According to PET-OMat-S (machine-learned potential), Ge substituting for Ga in TiCoPdGa (I-4m2) (1 in 8) has a substitution energy of 0.15 eV.
According to DFT-HSE06, Ge on the B site (GeB) (site 2 of 2) in SrB₄O₇ (Pmn2₁) (1 in 16) has a substitution energy of 6.07 eV.
At the DFT (LDA) level, Ge substituting for O (site 2 of 3) in theta-Al2O3 (C2/m) (1 in 36) (remark: doubtful: it includes the strain energy of another functional's geometry) shows a substitution energy of 12.57 eV.
At the SevenNet-l3i5 (machine-learned potential) level, Y on the Dy site (YDy) in DyNi₂P₂ (I4/mmm) (1 in 5) shows a substitution energy of 0.02 eV.